First-principles data

## La2NiO4 (space group P42/ncm), (100) surface, ending in half a plane of O over O
r²SCAN+U results
outer atoms move out from slab middle (O): -0.31 Å

## (010) Al4CO4 surface (space group Cmc2_1, No. 36), terminated by O (out of CO), with C (out of CO) and 2 Al beneath
DFT (r2SCAN) results
outer atoms move out from slab middle (O): -0.38 Å

## (100) CoGeS surface (space group P2_1/c, No. 14), Ge-terminated, with Co beneath
DFT (r2SCAN) results
outer atoms move out from slab middle (Ge): -0.24 Å

## (102) FePt2Zn surface (space group P4/mmm, No. 123), FePt2Zn-terminated, with FePt2Zn beneath
DFT (r2SCAN) results
outer atoms move out from slab middle (Pt): -0.08 Å
outer atoms move out from slab middle (Zn): 0.11 Å
outer atoms move out from slab middle (Fe): 0.00 Å

## (201) stibnite Sb2S3 surface, S-terminated, with 2 Sb beneath
r²SCAN+rVV10 results
outer atoms move out from slab middle (S): -0.11 Å

## (11-20) KZnBe3F9 surface (space group P-6c2, No. 188), terminated by half a layer of Be2F4, with F beneath
DFT (r2SCAN) results
outer atoms move out from slab middle (F): -0.04 Å
outer atoms move out from slab middle (Be): -0.73 Å

## (010) LaMg5Ir2 surface (space group Immm, No. 71), terminated by 2 Mg, with LaMgIr2 beneath
DFT (r2SCAN) results
outer atoms move out from slab middle (Mg): 0.00 Å

## (101) SrPd2Ge2 surface (space group I4/mmm, No. 139), terminated by half a layer of Sr, with Pd beneath
DFT (r2SCAN) results
outer atoms move out from slab middle (Sr): -0.20 Å